Simulation summary

1. orthorhombic GeSiO4 in C2221: PBE+D3(BJ) (remark: doubtful: it includes the strain energy of another functional's geometry) formation energy -2.17 eV per atom
2. orthorhombic Fe2Co in Fmmm: PET-OMat-S (machine-learned potential) formation energy -0.01 eV per atom
3. orthorhombic Ru3PbO8 in Cmmm: r2SCAN (remark: doubtful: it includes the strain energy of another functional's geometry) formation energy -1.12 eV per atom
4. orthorhombic Zn2Mg2SeTe3 in Fmm2, uniaxial [100] strain of -1%: r2SCAN lattice constant a 8.578 Å, lattice constant b 8.724 Å, lattice constant c 12.48 Å, density 4.561 g/cm³, mean distance to the nearest neighbour 2.579 Å, shortest distance from Zn to its first shell of neighbours 2.501 Å